MoNbTe₄ (#187) by DFT (LDA) => D(E) averaged from about 0.2 eV below to about 0.2 eV above E_F 0.563 states/eV per atom
CsCl-type LiHg (Pm-3m) by DFT-PBE => D(E) averaged from about 0.2 eV below to about 0.2 eV above E_F 0.292 states/eV per atom, average electron speed at the Fermi level 12.21 10⁵ m/s
CaCu5-type ThNi₅, under biaxial strain of +1.5% in the (0001) plane, other dimensions fixed by MACE-MPA-0 (machine-learned potential) => E_strained − E_unstrained 6.609 meV per atom, mean in-plane stress (negative in compression) 4.871 GPa
Cd₃Zn₃STe₅ (#8), biaxial ε_∥ = -1.5%, (001) plane by GLLB-SC => directionally averaged hole effective mass (harmonic mean) 0.258 m_e
CrTaN₂ (#166) by DFT-PBEsol => mean atomic volume 9.4 Å³/atom
ordered WS₀.₅Se₁.₅, sheet by GFN1-xTB (tight binding) => directionally averaged hole effective mass (harmonic mean) 0.785 m_e
Sn₂OF₂ (#12) by HSE06@PBE => theoretical lowest direct bandgap 3.385 eV
PtFeNiAl (#216) by DFT-PBEsol => D(E) averaged from about 0.2 eV below to about 0.2 eV above E_F 1.016 states/eV per atom, average electron speed at the Fermi level 2.768 10⁵ m/s, spin polarization around the Fermi energy -57.32 %, largest single-site spin moment (m_max) 2.860 μ_B
Ta2PAsS6 (Cm) by DFT (LDA) => D(E) averaged from about 0.2 eV below to about 0.2 eV above E_F 0.532 states/eV per atom
ordered Na₃OBr₀.₅I₀.₅ (#123) by DFT-PBEsol => electron effective mass m* 0.28 m_e
Ga6AlSb7 (Imm2), at 6 GPa by DFT (r2SCAN) => a-axis length 4.220 Å, lattice constant b 29.50 Å, lattice parameter c 5.951 Å, ρ_calc 5.817 g/cm³, ⟨d_NN⟩ 2.578 Å, distance from aluminum to the closest atom in its first coordination shell 2.591 Å
Ca₂TiMnO₆ (#123), at 8 GPa by DFT (LDA) (remark: not the ground state; doubtful) => D(E) averaged from about 0.2 eV below to about 0.2 eV above E_F 0.102 states/eV per atom, spin polarization around the Fermi energy 76.06 %